LDA run on Nb-doped polar orthorhombic (Pca2_1) Hf0.5Zr0.5O2 with Nb on 12.5% of the cation sites and compensating vacancies on 3.12% of the cation sites, cell and ions relaxed to zero stress, single Zr14Hf13Nb4O64 SQS cell, single-domain state, 1 along the long axis, 3 along P measured from the fluorite phase (remark: not checked against measurements) finished: elastic constant C11 = 379 GPa, elastic constant C22 = 367 GPa, elastic constant C33 = 353 GPa, elastic constant C23 = 125 GPa, elastic constant C13 = 117 GPa, elastic constant C12 = 154 GPa
ωB97M-V//ωB97X-D3(BJ) run on gas-phase oxidative addition Ir(EtCp) + Si2H6 → Ir(EtCp)(SiH3)2 (remark: this method missed its lab check on transition metals' reaction enthalpies; strong spin-orbit coupling is left out) finished: reaction enthalpy at 298 K = -356.4 kJ/mol, Gibbs energy of reaction at 100 °C and 1 bar = -287.7 kJ/mol, Gibbs energy of reaction at 200 °C and 1 bar = -268.5 kJ/mol, Gibbs energy of reaction at 300 °C and 1 bar = -249.2 kJ/mol, Gibbs energy of reaction at 400 °C and 1 bar = -230.1 kJ/mol
transition-state theory on optB88-vdW//r2SCAN+rVV10 run on bare Co(0001), reaction HfCl4 → HfCl3* + Cl* at a full inhibitor layer of (dimethylamino)trimethylsilane (bound by SiMe3(NMe2) → SiC5H14N* + ½ H2; 2.0 per nm²), less one molecule per cell,, 1.47 nm² cell, gas at 10 Pa (remark: not checked against measurements; from a constrained structure, not a true saddle; with estimated vibrations) finished: Arrhenius activation energy of the reaction from the adsorbed state (250 °C) = 0.16 eV, log10 of the rate constant of the reaction from the adsorbed state in s⁻¹ (250 °C) = 11.6, log10 of the reverse rate constant in s⁻¹ (250 °C) = 11.9, log10 of the forward rate per site in s⁻¹, ignoring the reverse reaction (250 °C) = 4.1
rev-vdW-DF2 run on CH3N(C)CH2CH2N(C)CH3 adsorbed on Al/Co-terminated CoAl(110) finished: net Bader charge on the adsorbate = -1.13 e, work function change on adsorption (one adsorbate per 0.91 nm²) = -1.66 eV, highest harmonic wavenumber of the adsorbate = 3035 cm-1
r²SCAN run on low-density amorphous structure of InGaZnO4 at 5.24 grams per cubic centimetre, O atom (bonded to 2 In, 1 Ga and 1 Zn; 3.73 Å from the defect) at an O vacancy holding two H (charge +2; as one H on metal and a hydroxyl; the missing O was bonded to 2 Ga and 2 Zn; nearest metals Ga at 1.8 Å, Ga at 1.9 Å, Zn at 2.6 Å, Zn at 3.4 Å and Zn at 3.6 Å) (remark: not checked against measurements; a learned potential made the glass; includes a lasting rearrangement of the glass; without the cell's charged background, about 0.2 eV higher per unit of positive charge; with the core hole its sign may differ) finished: initial-state O 1s binding-energy shift (relative to its element's mean in the defect-free film) = -0.28 eV, initial-state O 1s binding-energy shift (relative to the same atom without the defect) = 0.25 eV
PBEsol on r2SCAN+rVV10 geometries run on vacuum-separated HfO2 (100) slab containing 6 cation planes and constructed from the non-centrosymmetric orthorhombic structure (space group Pca2_1), top and bottom surfaces each with 1 adsorbed NH3 per 25 Å² cell, polar direction c (remark: not checked against measurements; sensitive to the arrangement of H) finished: magnitude of the difference between its faces' vacuum levels = 1.17 eV
RPBE ΔSCF on r2SCAN+rVV10 geometries run on clean RuAl(110), C atom (bonded to 2 H and 2 C; C-C 1.48 to 1.52 Å) of intact adsorbed Ru(EtCp)2, at a coverage of 1.00/nm² (remark: its lab check passed, but had no case like this; partly dissociated, with a bond stretched by over 18%; at best metastable, as a reacted form is lower) finished: core-level C 1s binding energy (from the Fermi level, calibrated to one measured line) = 285.11 eV
r2SCAN on HSE06 geometries run on α-quartz SiO2 (space group P3221), Ge on Si's site next to a vacancy of O, charge -1, spin 1/2, about C1 symmetry, nucleus: O with 2 Si at 1.60 to 1.64 Å, 3.71 Å from the atom with the most spin (remark: a lower, rearranged state exists; in a test radical the isotropic part was over 25% off the all-electron value) finished: isotropic ¹⁷O hyperfine coupling a = -69.7 MHz, axial ¹⁷O hyperfine coupling b (A∥ = a + 2b) = -9.95 MHz
r2SCAN+rVV10 run on free-standing (0001) film of 8 cation layers cut from layered hexagonal (P63/mmc) ZnO, clean slab, indexed to a 3.4 × 3.4 × 4.4 Å bulk cell (remark: not checked against measurements) finished: mean bond length in cation layer 1 (counted from the surface, mean of both faces) = 2.002 Å, mean bond length in cation layer 2 (counted from the surface, mean of both faces) = 2.027 Å, mean bond length in cation layer 3 (counted from the surface, mean of both faces) = 2.027 Å, mean bond length in cation layer 4 (counted from the surface, mean of both faces) = 2.027 Å
r2SCAN ΔSCF on r2SCAN+rVV10 geometries run on hydroxylated α-Al2O3(0001) surface with 15.3 bridging OH groups per nm², Zr atom (bonded to 4 N, and to O of the surface) of intact adsorbed Zr(NMe2)4, at a coverage of 0.73/nm² (remark: its lab check passed, but had no case like this; its calibration, in a metal, may not carry over; less sure for a transition metal in a compound) finished: core-level Zr 3d5/2 binding energy (from the vacuum level of the adsorbate-free surface, calibrated to one measured line) = 184.80 eV
HSE06-D3(BJ)//r2SCAN+rVV10 run on anatase TiO2(101) covered with 10.3 F per nm², reaction Ti(acac)3* + F* → Ti vacancy + TiF(acac)3(g) at a top Ti atom (originally bonded to 4 O and 2 F), 1.16 nm² surface cell (remark: not checked against measurements; a state may be metastable; crowded by its periodic images) finished: desorption energy of the etch product = 3.69 eV
r2SCAN+rVV10 run on wurtzite GaN with Zn on 8.33% of the cation sites and Si on 8.33% of the cation sites, stress-free, one quasi-random Ga40Zn4Si4N48 cell finished: volume per cation site = 22.33 Å³, c/a ratio = 1.631, mean internal parameter u = 0.3766
r2SCAN+rVV10 run on clean Ru(0001), reaction Ru(EtCp)2 → C14H17Ru* + H* (by C-H scission; Ru(EtCp)2 = bis(ethylcyclopentadienyl)ruthenium) at a full inhibitor layer of benzotriazole (bound by benzotriazole → C6H5N3*; 1.9 per nm²), less one molecule per cell,, 1.57 nm² supercell finished: Bader charge of the reacting Ru atom at the transition state = 0.08 e, Bader charge of the reacting C atom at the transition state = -0.22 e, Bader charge of the reacting H atom at the transition state = -0.01 e
RPBE on rescaled rev-vdW-DF2 geometries run on one oxygen atom incorporated on the aluminum sublattice of NiAl at 4.2 Å below the Al/Ni-terminated (110) face, optimized geometry has O off its nominal site (remark: the same calculation in rev-vdW-DF2 missed its lab check on pure metals) finished: substitution energy (O taken from gaseous H2O minus H2, Al returned to solid Al) = 3.81 eV
HSE run on oxygen vacancy (V_O) in the vicinity of the HfO2/Si(001) interface, 6.5 Å inside amorphous HfO2 from interface 1 between HfO2 and the upper (001) surface of Si, 3-fold Hf-coordinated site (remark: one site in one model; one charge is only metastable; this method missed its lab check) finished: transition level above valence band of Si (+1/0) = 1.37 eV, transition level below conduction band of Si (+1/0) = -0.24 eV, transition level above valence band of amorphous HfO2 (+1/0) = 3.76 eV, transition level below conduction band of amorphous HfO2 (+1/0) = 1.80 eV
HSE run on 4H-SiC (space group P63mc), La on Si's site, on the 2a site with 4 C neighbours at a mean 1.88 Å (remark: not checked against measurements) finished: emission width at 300 K (electron capture at charge 0) = 0.45 eV